Simulation summary

HSE06 predicts that W2SO5 in No. 99 has a lowest optical-branch frequency at the BZ center (negative for an imaginary mode) of -50.75 1/cm. PBEsol gives YScZr in No. 107 a cell volume per atom of 25.2 Å³/atom. HSE06 predicts that La2AgIn3 in No. 156 (at p = 4.5 GPa) has a cell volume per atom of 26.0 Å³/atom. r2SCAN gives TaAgAl in No. 107 (fixed TaPtAl cell) a resistivity ρ at 300 K of 25.7 μΩ·cm.